cubic cobalt disilicide (space group Fm-3m, cubic), suspended (110)-oriented film, 1.13 nm in thickness,, 6-atomic-layer slab, ordered N adsorption on the top side at a coverage of 5 × 10¹⁴ atoms/cm² by r2SCAN (remark: the adsorbed layer is unstable against desorbing as molecules) => density of states at the Fermi energy per conductor atom 0.412 states/(eV atom)
orthorhombic titanium disilicide (space group Cmcm, orthorhombic), isolated [001] wire in vacuum, 0.95 nm in diameter,, 18 atoms per unit cell, composition Ti6Si12 by RPBE on rescaled r²SCAN geometries (remark: its moments gain little, and may vanish with more k-points) => Fermi-level DOS per atom 0.490 states/(eV atom)
Mo (space group Im-3m), randomly placed Ar atoms on Mo sites, 6.0 per 100 lattice sites by PBEsol => Fermi-level DOS per atom 0.64 states/(eV atom)
VSi2 (space group P6222), free-standing 0.61 nm diameter [0001] nanowire, 15 atoms per repeat, as V5Si10 by PBEsol on rescaled r²SCAN geometries (remark: partly reconstructed from the ideal cut; functionals differ widely on its moments; its moments gain little, and may vanish with more k-points) => Fermi-level DOS per atom 0.670 states/(eV atom)
HfSi2 (space group Cmcm), free-standing 1.89 nm thick (110) film, 32 atomic layers, both faces Si-terminated and cut 0.38 Å above the next Si layer by PBEsol + non-self-consistent spin-orbit coupling on rescaled r²SCAN geometries => Fermi-level DOS per atom 0.267 states/(eV atom)
tetragonal copper dialuminide (space group I4/mcm, tetragonal), randomly distributed substitutional Zr on Al sites, concentration 4% on the aluminum sublattice, 2.9 per 100 sites overall by PBEsol (remark: many defects may have changed form on relaxing) => Fermi-level DOS per atom 0.34 states/(eV atom)
non-crystalline W72N18O10, quenched from the melt by PBEsol (remark: a learned potential made the glass) => g(E_F) 0.54 states/(eV atom)
cubic ruthenium aluminide (space group Pm-3m, cubic), randomly distributed substitutional Pt on Ru sites, concentration 6% on the ruthenium sublattice, 2.8 per 100 sites overall by LDA on PBEsol geometries => Fermi-level DOS per atom 0.75 states/(eV atom)
cubic aluminum (space group Fm-3m, cubic), randomly distributed substitutional Zr on Al sites, concentration of 5.8 per 100 host sites by PBEsol => Fermi-level DOS per atom 0.43 states/(eV atom)
non-crystalline Ru24Ta36N40, quenched from the melt by LDA on PBEsol geometries (remark: not fully relaxed; a learned potential made the glass) => g(E_F) 0.40 states/(eV atom)
cubic AlIr (space group Pm-3m, cubic), randomly distributed N interstitials, 11.8 defects/100 lattice sites, MLIP-chosen starting site by r²SCAN on PBEsol geometries (remark: the interstitials may not be on their most stable site; many interstitials left their starting site) => Fermi-level DOS per atom 0.21 states/(eV atom)
tetragonal titanium trialuminide (space group I4/mmm, tetragonal), isolated [100] wire in vacuum, 1.58 nm in diameter,, D0_22, 48-atom repeat unit (Al36Ti12) by RPBE on rescaled r²SCAN geometries (remark: functionals differ widely on its moments) => Fermi-level DOS per atom 0.629 states/(eV atom)